Hf4CN2 (C2/m) / r2SCAN / states at the Fermi level: 0.25 per eV per atom